| Formula | Symmetry | Method | Remark | Enthalpy of mixing ΔH_mix from the Pm end members Sn2Ge5Si and Sn2Ge5C [meV atom⁻¹] |
|---|---|---|---|---|
| Sn4Ge10SiC | Pm | LDA | doubtful: it includes the strain energy of another functional's geometry | -62.60 |